| Crystal | Space group | Case | Theory | Calculated min. direct gap [eV] | experiment |
|---|---|---|---|---|---|
| cubic zinc selenide | - | - | PBEsol | 1.227 | band gap = 2.7 eV (p-type) |
| Ce2ZrO6 | P-3m1 | - | PBEsol0 | 4.217 | - |
| Zr3Si3N8 | R3 | +1% uniaxial strain along [0001], other dimensions held | PBE0@PBE | 4.457 | - |
| NaSbO2 | P4mm | -1% biaxial strain in the (110) plane | MS2 | 1.311 | - |